Computed values

formula & symmetry & case & functional & calculated band gap [eV] \\
\hline
PtNiS$_{4}$ & P2/m, No. 10 & 2D sheet, 1 layer & N12-SX & 1.50 \\
Cs$_{4}$KH$_{5}$ & R$\bar{3}$m, No. 166 & (11$\bar{2}$0) face, 4.3 Å film & HSE06 & 3.14 \\